First-principles data

1. CdRaSiTe4 (No. 82): r²SCAN with spin-orbit coupling CBM Rashba splitting parameter calculated with r²SCAN 0.08 eV Å, uniaxial spin fraction at the CB edge (r2SCAN) 50 %, overall single-axis fraction of the CBM spin texture (r2SCAN) 50 %, r2SCAN VBM valley splitting 0.000 meV
2. Cd2GeSiAs4 (I-4): r²SCAN with spin-orbit coupling CBM Rashba splitting parameter calculated with r²SCAN 0.04 eV Å, r2SCAN VBM valley splitting 0.000 meV
3. LiAlTe2 (I-42d): r²SCAN with spin-orbit coupling CBM Rashba splitting parameter calculated with r²SCAN 0.00 eV Å, r2SCAN VBM valley splitting 0.000 meV
4. BiTeCl (P63mc): r²SCAN with spin-orbit coupling CBM Rashba splitting parameter calculated with r²SCAN 1.74 eV Å, uniaxial spin fraction at the CB edge (r2SCAN) 50 %, overall single-axis fraction of the CBM spin texture (r2SCAN) 50 %, r2SCAN VBM valley splitting 0.000 meV
5. rhombohedral IKO3: r²SCAN with spin-orbit coupling CBM Rashba splitting parameter calculated with r²SCAN 0.96 eV Å, r2SCAN VBM valley splitting 0.000 meV
6. Tl3PbNbO5 (Cm): r²SCAN with spin-orbit coupling CBM Rashba splitting parameter calculated with r²SCAN 0.13 eV Å, uniaxial spin fraction at the CB edge (r2SCAN) 95 %, overall single-axis fraction of the CBM spin texture (r2SCAN) 95 %, r2SCAN VBM valley splitting 0.000 meV
7. BiBrTe (No. 156): r²SCAN with spin-orbit coupling CBM Rashba splitting parameter calculated with r²SCAN 2.54 eV Å, uniaxial spin fraction at the CB edge (r2SCAN) 50 %, overall single-axis fraction of the CBM spin texture (r2SCAN) 50 %, r2SCAN VBM valley splitting 0.000 meV